First-principles data

According to HSE06+D3, chalcopyrite CuBSe₂ has a computed minimum vertical gap between the valence and conduction bands of 2.27 eV, a computed band gap including spin-orbit coupling of 2.23 eV, a ρ_calc of 5.91 g/cm³ and an energy above the convex hull of competing phases of -37 meV atom⁻¹.
At the r²SCAN+U level, Ti₂MnO₆ (C2/m, #12) shows an E_form of -2.8 eV/atom.
According to r²SCAN+rVV10, In₅Li₂As₃Te₄ (Cmc2₁, #36) has a ρ_calc of 5.15 g/cm³, an energy above the convex hull of competing phases of 13 meV atom⁻¹ and a cohesive energy of 3.12 eV/atom.
According to r²SCAN+rVV10, the Ga₂BeO₄ (201) surface (Pnma, #62) has a surface energy σ of 1.9 J/m².
According to r²SCAN+U, Li3MoO4 (I-42m) has a volume of 9 A^3/atom.
At the LDA level, Pd₅Se₄ (I4/m, #87) shows a shear modulus μ of 18 GPa and a Young's modulus of 52 GPa.
At the B3LYP level, Nb₉As₂S₁₀ (P6̄2m, #189) shows an E_form of -1.0 eV/atom.
According to r²SCAN, the (10-10) surface of Ba3Ta6Si4O26 (P-62m) (remark: perhaps lowered by a distortion) has a surface energy σ of 1.5 J/m².
At the r²SCAN level, Pt₉Ni₃Ti₃Sc (P4/mmm, #123) shows a volume of 14 A^3/atom.
At the r²SCAN level, Cd₅Hg₂Au₃Pd₃ (C2/m, #12) shows a compression modulus of 101 GPa.
According to r²SCAN, a dilute Al impurity in AlB2-type TiB₂ has a heat of solution of aluminum on the boron sublattice of 3.08 eV, a solution energy of Al on the B site at saturation of 3.67 eV and a volume change per Al atom substituting for B of 11.6 Å³.
According to HSE06, BaCaHf2O6 (R3) has a volume of 14 A^3/atom.